Simulation summary

1. intermetallic Cu4Zn3 [Immm], at 5 GPa: HISS volume per atom 12.3 A^3/atom
2. NiO6SeSr2 [I4/m], at the lattice parameters of Sr2NiTeO6: r2SCAN maximum spin magnetic moment on a single atom 1.684 μB
3. intermetallic La3Rh2NiSn3 [P-62m]: HSE06 lowest ω_opt(Γ) (< 0 if imaginary) 79.79 cm-1
4. Ni6InSb (nickel indium antimonide) [P4/mmm]: SCAN+rVV10 (remark: doubtful: it includes the strain energy of another functional's geometry) formation energy per atom -0.09 eV/atom
5. Sr2SeI2 [R-3m]: rVV10 G_VRH 11.29 GPa, Young's modulus (Voigt–Reuss–Hill average) 28.78 GPa, c11 42.78 GPa, c12 12.41 GPa, c13 13.24 GPa
6. intermetallic Mn6ZnSn [Pm], at 4 GPa: PBEsol volume per atom 12.3 A^3/atom
7. Ba4Sr3MgGe4 (barium strontium magnesium germanide) [Pm], biaxial ε∥ = +2.25%, (001) plane: r2SCAN energy difference ΔE with respect to the unstrained lattice 4.374 meV per atom, average in-plane normal stress (+ tensile, − compressive) 0.919 GPa
8. intermetallic CoIrAl [F-43m], parallel spins: PBEsol+SOC magnetic moment per atom 0.71 Bohr magnetons per atom
9. intermetallic Zr8Ru3Pd [P4/mmm]: PBEsol bulk modulus K 146 GPa
10. intermetallic NiAu5 [P2/m]: r2SCAN DOS within ~0.2 eV of EF 0.434 states/eV per atom
11. Ba3ZnP2O [P4/mmm], at 3 GPa: PBEsol+U calculated smallest valence-to-conduction band gap at the same k-point 0.300 eV
12. Ge4SSe2Te [R3m]: PBEsol (remark: doubtful: it relaxed to a cell whose proportions differ from the given one's by over 8%) formation energy per atom -0.20 eV/atom
13. C18H8N4O2 [P21/c], at 4 GPa: HSE06+D3(BJ) calculated smallest valence-to-conduction band gap at the same k-point 2.066 eV
14. GeSSb [C2/m]: SCAN+rVV10 DOS within ~0.2 eV of EF 0.169 states/eV per atom
15. Heusler Cu2MnSn, parallel spins: PBEsol lattice parameter a 6.126 Å, density 8.690 g/cm³, mean nearest-neighbour (NN) spacing 2.653 Å; vs experiment: Cu2MnSn (Fm-3m): a = 6.17 Å
16. MgPd6Al [P4/mmm]: PBEsol lowest ω_opt(Γ) (< 0 if imaginary) 93.33 cm-1